DFT results

RPBE on rescaled rev-vdW-DF2 geometries run on a layer of atomic N on the Si-terminated tetragonal MoSi2(112) surface, 4.8 N atoms/nm² (remark: the same calculation in rev-vdW-DF2 missed its lab check on pure metals) finished: mean adsorption energy per N atom (N taken from gaseous NH3 minus 3/2 H2, negative if exothermic) = 0.38 eV
r2SCAN+rVV10 on rescaled rev-vdW-DF2 geometries run on a layer of atomic N on the Ir(111) surface, 5.2 N atoms/nm² (remark: the same calculation in rev-vdW-DF2 missed its lab check on pure metals; metastable, as a structure with two adatoms bonded lies lower) finished: mean adsorption energy per N atom (N taken from gaseous NH3 minus 3/2 H2, negative if exothermic) = 0.87 eV